DFT results

Q: What does DFT-PBEsol give for C grain-boundary diffusion in the (202̄1)[12̄10] symmetric tilt GB of HCP Ru (remark: the same calculation in r2SCAN missed its lab check)?
A: The total activation energy for diffusion along [12̄10] is 0.97 eV, the total activation energy for diffusion along [101̄4̄] is 2.76 eV, the minimum activation energy over directions, referenced to bulk diffusion is -0.61 eV and the activation energy of the triple product sδD_gb minus that of bulk diffusion (easiest direction) is -1.95 eV.

Task: estimate the DFT-PBEsol result for diffusion of indium in bulk rhodium (remark: the same calculation in r2SCAN missed its lab check).
Answer: Q (formation + migration) 3.76 eV